When MoO₂Br₂ on CH₃-precovered Mo(321) (7.2 CH₃/nm²) (in-plane cell area 1.11 nm²) is calculated with r²SCAN+rVV10//rev-vdW-DF2 (remark: the same calculation in rev-vdW-DF2 missed its lab check on clean surfaces; the layer rearranges into a higher form than its reference, and a lower one may exist; the search may have missed a lower arrangement of the layer), the adsorption energy ΔE_ads (exothermic negative) is -4.20 eV.